{"compound": "AsHgP", "space_group": "R3m, No. 160", "method": "PBEsol", "formation energy from the elements [eV/atom]": 0.09}
{"compound": "S3SeSr5Te", "space_group": "Cm, No. 8", "method": "r²SCAN+D4", "remark": "doubtful: it includes the strain energy of another functional's geometry", "formation energy from the elements [eV/atom]": -2.36}
{"compound": "CuHfInPt", "space_group": "F-43m, No. 216", "method": "PET-OMat-S (machine-learned potential)", "formation energy from the elements [eV/atom]": -0.56}
{"compound": "ScZn2", "space_group": "P-3m1, No. 164", "method": "r2SCAN", "formation energy from the elements [eV/atom]": -0.33}
{"compound": "Co5IrTi2", "space_group": "Amm2, No. 38", "method": "rMS-RPBEl", "formation energy from the elements [eV/atom]": -0.30}
{"compound": "HfN3NbZr", "space_group": "P3m1, No. 156", "method": "vdW-DF3-opt1", "formation energy from the elements [eV/atom]": -1.77}
{"compound": "Mg2BeCdS4", "space_group": "R3m", "method": "PBEsol", "formation energy from the elements [eV/atom]": -1.06}
{"compound": "AsBrMgSe2", "space_group": "C2/m, No. 12", "method": "PBEsol", "formation energy from the elements [eV/atom]": -0.78}
{"compound": "Al2GaLa3Y3Zn3", "space_group": "Imm2, No. 44", "method": "r²SCAN+rVV10", "remark": "doubtful: it includes the strain energy of another functional's geometry", "formation energy from the elements [eV/atom]": -0.43}
{"compound": "H2Mg", "space_group": "Fm-3m, No. 225", "method": "HSE06", "remark": "doubtful: it includes the strain energy of another functional's geometry", "formation energy from the elements [eV/atom]": -0.10, "measured": "H2Mg (P42/mnm): formation enthalpy -75.3 kJ/mol (298.15 K)"}
{"compound": "ReSb4V", "space_group": "Cm, No. 8", "method": "PBEsol", "formation energy from the elements [eV/atom]": 0.07}
{"compound": "Nb2Ti3Zn", "space_group": "Cmmm, No. 65", "method": "HSE06", "remark": "doubtful: it includes the strain energy of another functional's geometry", "formation energy from the elements [eV/atom]": 0.03}
{"compound": "PtZr3", "space_group": "Pm-3n, No. 223", "method": "HSE06", "formation energy from the elements [eV/atom]": -0.62}
{"compound": "Au2BaTe2", "space_group": "I4/mmm, No. 139", "method": "HSE06", "formation energy from the elements [eV/atom]": -0.73}
{"compound": "AuLuO2", "space_group": "P63/mmc, No. 194", "method": "SevenNet-l3i5 (machine-learned potential)", "formation energy from the elements [eV/atom]": -2.30}
{"compound": "SrCuNiZn2", "space_group": "Cmcm", "method": "MACE-MPA-0 (machine-learned potential)", "formation energy from the elements [eV/atom]": -0.15}